Calculated properties

monoclinic Lu12BeZr10O42S (space group Cm) was studied in r2SCAN, where its formation energy equals -3.50 eV per atom.
Within r2SCAN, hexagonal TaLa3S7 (space group P63) is found to have a formation energy of -2.05 eV per atom.
monoclinic Nb3BiNa11KO16 (space group C2) was studied in r2SCAN, where its formation energy equals -2.19 eV per atom.
hexagonal GaHoO3 (space group P63cm) was studied in r2SCANh, where its formation energy equals -3.05 eV per atom.